Au₄Cu (No. 87), (100) face, film 12.8 angstroms in thickness by DFT-PBEsol => surface energy σ 1.42 J/m^2 [experiment: Cu0.2Au0.8 (alloy): mean surface energy 1.14 J/m² (1123 K)]
Mg₂CuAl (No. 194), (0001) face, film 12.6 angstroms in thickness by HSEsol => calculated E_gap 0.00 eV
LaRuPd2Al4 (R-3m), neutral N interstitial, 32-atom cell, from the pure elements by DFT-HSE06 (remark: doubtful: it includes the strain energy of another functional's geometry) => energy of formation -1.24 eV
Sb₄SSeTe₄, neutral Sb vacancy (site 4 of 4) in a sheet, 20-atom supercell by revTPSS (remark: doubtful) => WF 5.20 eV
SrLaIn (No. 194) by PET-MAD-S 1.6 (machine-learned potential) => C44 26.11 GPa, Poisson's ratio (Voigt–Reuss–Hill average) 0.210, polycrystalline longitudinal sound velocity 3.490 km s⁻¹, speed of sound (shear waves, polycrystal) 2.114 km s⁻¹, Debye characteristic temperature from elastic data 214.9 K
BaPo (No. 225) by DFT-HSE06 => calculated E_gap 2.09 eV
TaNbMo₂As₈ (No. 6) by DFT-r2SCAN => formation energy from the elements -0.42 eV/atom
LaIrSbO (No. 129), (100) face, film 10.5 angstroms in thickness by vdW-DF-C09 => WF 3.37 eV
La₂RhNi₃Si₄ (No. 115) by DFT-r2SCAN => lattice parameter a 4.076 angstrom, cell length c 9.863 angstrom
BaPdAgZn (No. 160), (11-20) face, film 6.7 angstroms in thickness by DFT-r2SCAN => calculated E_gap 0.00 eV
LaNiGe₃ (No. 107), Al substituting for Ge (5-fold site), 1/15 substitution by TM => average DOS within approximately ±0.4 eV of the Fermi level 0.306 states/eV per atom
V₃PN (No. 63), (110) face, film 5.9 angstroms in thickness by DFT-r2SCAN => calculated E_gap 0.00 eV [experiment: bulk V3PN (filled Re3B type, Cmcm): band gap 0 eV (a metal, no gap)]
InGa₄P₅ (No. 160) by DFT-r2SCAN => formation energy from the elements -0.47 eV/atom
CaGe₂O₅ (No. 55), vanadium substituting for Ge (6-fold site), 1/8 substitution by r2SCAN+rVV10 => total spin magnetic moment of the cell 1 μ_B, largest local magnetic moment (spin contribution) 0.846 μ_B
SrInAlTe₄, (100) thin film, ~12 Å thick, indexed on the ordered crystal's axes, outermost Te replaced by S by DFT-HSE06 => calculated E_gap 1.97 eV
Mn₃PtNi₄ (No. 12) by DFT-PBEsol => magnetic moment 1.54 μB/atom